DFT results

We ran PBEsol on Mn₃Rh₂Se₈ (space group C2/m) (remark: not the ground state) and found that its volume is 20.6 Å³ per atom. When Ti₁₀PdPt (space group C2/m) is calculated with PET-OMAD-S (machine-learned potential), the volume is 15.9 Å³ per atom. When BaAg₂Zn₂ (space group Fmmm) is calculated with HSE06, the volume is 24.1 Å³ per atom. We ran LDA on Li₃VS₃Se (space group R3m) and found that its volume is 24.6 Å³ per atom.